DFT results

r²SCAN+rVV10 predicts that trigonal FePdSb2 (P-3m1) has a highest magnetic moment on any atom of 2.70 μ_B, a volume magnetization μ_0M of 0.00 T, an absolute value of the spin polarization at E_F of 0.00 % and a ferromagnetic stabilization energy relative to the lowest competing magnetic order of -42 meV per magnetic atom.
r2SCAN meta-GGA predicts that monoclinic Co2Ni3In (P21/m) has a ΔE_f of -0.05 eV atom⁻¹.